First-principles data

Formula & Space group & Method & Computed offset of the absorption onset above the band gap [eV] & Direct absorption onset at α = 10 μm⁻¹ [eV] & Absorption coefficient at 589 nm from direct transitions [per μm] & Photovoltaic efficiency limit of a 0.5 μm film from direct optical transitions [%] \\
\hline
C3H7Br2NO2Pb & P21/c, no. 14 & r2SCAN shifted to the HSE06 gap with spin–orbit coupling & 0.00 & 3.07 & 0.00 & 9.2 \\